With r²SCAN+rVV10, we obtain for Y2TeSeS in R3m a ΔEf of -1.97 eV/atom.
With vdW-DF3-opt2, we obtain for alpha-TiNBr a ΔEf of -1.51 eV/atom.
Calculations on K5Ag3F12 in P-1 with r2SCAN yield a ΔEf of -2.18 eV/atom.
Calculations on K2Ag4Cr3O12 in P1 with r2SCAN yield a ΔEf of -1.47 eV/atom.
Calculations on VO in Amm2 with r²SCAN+U+rVV10 yield a ΔEf of -2.12 eV/atom. When VO (NaCl type, Fm-3m) is measured, the formation enthalpy is -431 kJ/mol, or -2.23 eV/atom.
With r²SCAN+rVV10, we obtain for Mg(OH)2·H2O in P21 a ΔEf of -1.56 eV/atom.
Calculations on Mg2MnCrO6 in P1 with r²SCAN+U yield a ΔEf of -2.41 eV/atom.
Calculations on Lu2TeO6 in P21212 with r²SCAN+rVV10 yield a ΔEf of -2.79 eV/atom.